At the hybrid DFT (HSE06) level, SrCu$_{2}$SiSe$_{2}$Te$_{2}$ [C2, #5] shows an average nearest-neighbor distance at the 12-coordinate Sr site of 3.535 Å.